First-principles data

Er-doped tetragonal (P42/nmc) ZrO2 with Er on 6.25% of cation sites and compensating vacancies on 1.56% of O sites, clamped to the polar phase's (001) plane at -2% biaxial strain, in its own lowest orientation, one quasi-random Zr30Er2O63 cell by DFT (LDA) (remark: the same calculation in r2SCAN+rVV10 missed its lab check) → energy relative to the polar Pca21 film -37.1 meV per formula unit